Calculated properties

1. initially clean GaAs(110) surface with Cl added to a coverage of 8.9 × 10¹⁴ cm⁻², recoil ejection of GaCl3 from the surface, kick along the outward normal to the group GaCl3 as a whole, which has 1 Ga-Cl bond to the surface and whose Ga lies 1.78 Å below the highest atom, 1.35 nm² cell at 0 K: r²SCAN molecular dynamics (remark: not checked against measurements; may be off, as the trajectory didn't conserve energy well; may be lower, as a weaker kick's trajectory was cut short; the threshold for a recoil of one of its atoms alone could be quite different) recoil energy threshold 0.665 eV, recoil threshold energy normalised by the frozen-atom removal energy 0.73
2. c-indium sesquioxide, O-site P, charge +3, P relaxed off the site, like an interstitial beside a vacancy, no free-carrier scattering, 1e20 defects/cm³: r²SCAN + T-matrix and Boltzmann transport (remark: this method missed its lab check on dopants that give free carriers; the defect's scattering is probably a little low) drop in κ_lat at T = 300 K 44 %, excess thermal resistivity at 300 K 59 m K/kW
3. interstitial H in amorphous In-W oxide (In:W = 5:1): DFT-HSE06 (remark: a learned potential made the glass; probably too shallow; leaves out levels buried in the valence band) standard deviation across sites of the occupied Kohn–Sham hydrogen level, in the -1 charge state 0.22 eV
4. Si0.5Ge0.5(100) with coadsorbed OH (on every dimer Si) and H (on every dimer Ge) in an alternating-side pattern along the row, etch step (*Ge)2(*GeH)Si(OH) + HCl(g) → (*Ge)2SiCl(OH) + *GeH2 (HCl breaking the Si-Ge dimer bond), at the Si that starts bonded to O at 1.66, Ge at 2.39, Ge at 2.39 and Ge at 2.46 Å, whose 2.46 Å bond breaks, 1.22 nm² cell: r²SCAN+rVV10 (remark: one random arrangement of the alloy) final-state length of the newly formed Si–Cl bond 2.07 angstrom, final-state length of the newly formed Ge–H bond 1.52 angstrom
5. CH3O adsorbate on Ru(10-15) precovered with ethylcyclopentadienyl at an areal density of 1.8 nm⁻², 1.69 nm² cell: r²SCAN+rVV10//rev-vdW-DF2 (remark: the same calculation in rev-vdW-DF2 missed its lab check on clean surfaces) energy of formation from CH4(g), H2O(g) and H2(g) 0.03 eV
6. AlAs:C (F-43m, [C] = 1.4×10²¹ cm⁻³, 6.25% of the As sublattice), periodic array of neutral dopants, at the undoped r2SCAN lattice, no spin-orbit coupling: HSE06 on r²SCAN geometries (remark: this method missed its lab check) calculated change in E_g on adding as many holes to the undoped host in jellium 0.020 eV, conductivity effective mass of the undoped host with an equal hole concentration in jellium 0.554 m_0, unscreened plasma energy of the undoped host at the same hole concentration with a jellium background 1.84 eV
7. surface of dried amorphous SiO2, with exposed Si atoms under strain and 1.4 free OH per square nanometre, C atom (bonded to H and 2 C; C-C 1.36 to 1.44 Å; one of 2 alike) of intact adsorbed MgCp2, coverage 0.69 per nm²: HSE06 ΔSCF on r²SCAN+rVV10 geometries (remark: its lab check passed, but had no case like this; one small patch, and a learned potential made the glass; the surface is metastable, as it has a lower form; partly dissociated, with a bond stretched by over 18%; at best metastable, as a reacted form is lower) C 1s binding energy (referenced to the vacuum level of the adsorbate-free surface, calibrated to one measured line) 290.79 eV
8. thermal atomic layer deposition of nickel on Ni(111) from nickel acetylacetonate (Ni(acac)2) and (CH3)3CNH2, doses: 10 Pa for 2 s then 100 Pa for 10 s, with 5 s purges, acac: acetylacetonate: a mean-field microkinetic model on r²SCAN+rVV10//rev-vdW-DF2 (worse than guessing on published processes) (remark: this model missed its lab check; the model has no sink for the precursor's carbon, so any that stays limits growth; no growth of Ni, with solid C favoured; that may be false, as this functional puts deposition too far uphill) net GPC (Ni, 100 °C) 0.00 atoms/nm², net GPC (Ni, 200 °C) 0.00 atoms/nm², net GPC (Ni, 300 °C) 0.00 atoms/nm², net GPC (Ni, 400 °C) 0.00 atoms/nm²
9. Si(111), with one H on each top Si atom, then modified (H replaced by I: 2.6 per nm²), recoil ejection of I from the surface, kick along the outward normal to the I atom, which has 1 I-Si bond to the surface and is outermost, 1.15 nm² cell at 0 K, one trajectory after a recoil of 4.287 eV: r²SCAN molecular dynamics increase in potential energy at t = 20.59 fs 0.62 eV, increase in potential energy at t = 44.79 fs 1.50 eV, increase in potential energy at t = 73.39 fs 2.47 eV, increase in potential energy at t = 108.59 fs 3.31 eV, increase in potential energy at t = 159.19 fs 3.30 eV
10. gas-phase abstraction Rh(acac)3 + CH3 → Rh(CH3C(O)CHC(CH2)O)(acac)2 + CH4, acac: acetylacetonate: PW6B95-D3(BJ)//ωB97X-D3(BJ) (remark: the same calculation in ωB97M-V missed its lab check on activation energies) H(TS) − H(separated reactants) at 298 K on the doublet (S = 1/2) surface 26.7 kJ/mol
11. CuAu-I ordered In0.5Ga0.5As (No. 115), interstitial Br atom, an ordered alloy, in the lowest form on its migration path: DFT-HSE06 (remark: a rival form or path lies close; not checked against measurements) lowest eigenvalue of the elastic dipole tensor in charge state +1, with the Fermi level at the VBM (positive for lattice expansion) 6.5 eV, median eigenvalue of P_ij for q = +1 and E_F = E_v (positive = lattice expansion) 7.1 eV, elastic dipole tensor, max. principal value (q = +1, E_F at VBM, > 0 for expansion) 22.6 eV
12. Ca/Ge co-doped rocksalt GaN with 4.17% Ca and 4.17% Ge on the cation sites, stress-free, one quasi-random Ga44Ca2Ge2N48 cell: HSE06 on r²SCAN+rVV10 geometries (remark: not checked against measurements) valence band offset relative to the wurtzite phase (anion-aligned) 0.14 eV, CBO with respect to the wurtzite phase (anion-aligned, positive if higher than in wurtzite) -1.30 eV
13. hydroxylated monoclinic HfO2(001) surface (7.6 bridging OH/nm²), F atom (bonded to Xe) of intact adsorbed XeF2, coverage 0.95 per nm²: r²SCAN on r²SCAN+rVV10 geometries (remark: at best metastable, as a reacted form is lower) net Bader charge of the fluorine atom in the ground state -0.56 e
14. bare β-Si3N4(10-10), C atom (bonded to 3 H and C) of intact adsorbed EtOH, coverage 0.76 per nm²: PBEsol ΔSCF on r²SCAN+rVV10 geometries (remark: not checked against measurements; a bond of the surface opens) C 1s XPS binding-energy shift relative to C bonded to 3 H and C in ethanol vapor 0.49 eV
15. Cu(CH3C(O)CHC(CH2)O)(acac) adsorbed on Al/Cu-terminated η2-CuAl(001) (axes b < c < a), acac: acetylacetonate: rev-vdW-DF2 maximum Cu-O bond length within the adsorbate 2.19 angstrom
16. an In dangling bond (backed by two As and one O) near the interface of Al2O3 on In-terminated InAs(001), 0.7 Å into the InAs from interface 2, the lower cation-terminated (001) face of InAs against Al2O3, total charge +1, reaction: In-H + H in a bond of the channel → bare In + H2: DFT-r2SCAN (remark: one path at one site in one model; not checked against measurements) forward activation energy 0.62 eV, activation energy for the reverse reaction, E_a,r 1.44 eV, E_FS − E_IS -0.82 eV
17. amorphous mixed oxide of indium, gallium and zinc in the atomic proportions 3:1:1, O atom (bonded to 4 In; 2.64 Å from the defect) at an O vacancy holding one H (charge +1; as H on metal; the missing O was bonded to 4 In; nearest metals In at 2.1 Å, In at 2.3 Å, In at 2.3 Å, In at 2.5 Å and In at 3.1 Å): DFT-r2SCAN (remark: such values missed their lab check; a learned potential made the glass) ¹⁷O QCC (C_Q) 2.71 MHz, quadrupolar asymmetry parameter η_Q 0.74
18. acid hydrolysis of the Ti–O bond in the TiO2 cluster model Ti(OH)3-OTi(OH)3 by aqueous H3O⁺, no further explicit waters, etchant at 1 mol/L, hydrolysis: ωB97M-V/SMD//B3LYP-D4 (remark: this method missed its lab check; includes the metal's uptake of water; the metal may hold too few waters; with so few waters the separated reactants lie too high, so the etchant seems too reactive; forms with a further bridge, which can be much lower, were left out) ΔG_RC relative to isolated reactants (T = 25 °C) -48.8 kJ/mol, free-energy level of the transition state relative to the separated reactants, Ti-O bond scission with H transfer, 25 °C 3.5 kJ/mol, G_rel of the product complex (25 °C, reference: infinitely separated reactants) -5.1 kJ/mol
19. interstitial Ga near the interface of amorphous Al2O3 on amorphous InGa3Zn2O8, 1.8 Å into the amorphous InGa3Zn2O8 from interface 1, bonded to 4 O at charge +3, bonded to 3 O + 1 Zn at charge +1: DFT-HSE06 (remark: one site in one model; the glass itself may hold the carrier; includes a wider rearrangement of the stack; not converged with the cell's size; an unsure charge correction; its depth differs with its charge; this method missed its lab check; includes rebonding) mass-weighted structural difference between the equilibrium geometries in charge states +3 and +1 20.3 amu^½ Å
20. bond scission in adsorbed SiBr3N(CH3)2 yielding SiBr2N(CH3)2* + Br* on the Si/Ti-terminated (131) plane of the C54 polymorph of TiSi2 (Miller indices for a < b < c): RPBE//rev-vdW-DF2 (remark: not checked against measurements; a bond is so stretched that an adsorbate may be little more than its pieces) reaction energy with each species adsorbed separately -2.17 eV
21. Al3YN4 (No. 8), Y-site Nb, an ordered alloy: r²SCAN with HSE06 band edges max. stable charge state q 2 e, lowest stable charge state q 0.00 e
22. isolated Pd(ads) at step B (triangular microfacet) of Hf(0001): RPBE (remark: the same calculation in r2SCAN+rVV10 missed its lab check on barriers) activation energy for adatom hopping on the upper terrace 0.235 eV, E_ex for descent of the step (from the upper edge) 0.826 eV, ES barrier for descent by exchange, E_saddle(step) − E_saddle(terrace) 0.576 eV
23. adlayer of Cp on Rh(100), 1.82 nm² cell: rev-vdW-DF2 (remark: not checked against measurements) ΔE_f per adsorbate at 0.6 nm^-2 vs. CH4(g) and H2(g), mean 3.13 eV, ΔE_f per adsorbate at 1.1 nm^-2 vs. CH4(g) and H2(g), mean 3.15 eV, ΔE_f per adsorbate at 1.7 nm^-2 vs. CH4(g) and H2(g), mean 3.19 eV, ΔE_f per adsorbate at 2.2 nm^-2 vs. CH4(g) and H2(g), mean 3.23 eV, ΔE_f per adsorbate at 2.8 nm^-2 vs. CH4(g) and H2(g), mean 3.28 eV, ΔE_f per adsorbate at 3.3 nm^-2 vs. CH4(g) and H2(g), mean 3.78 eV
24. gas-phase dissociative ionization e⁻ + Co(C2Me2)(CO)2(NO) → Co(C2Me2)(CO)2 + NO⁺ + 2 e⁻, C2Me2: 2-butyne: r²SCAN-D4//ωB97X-D3(BJ) (remark: not checked against measurements) thermochemical threshold at 0 K 11.28 eV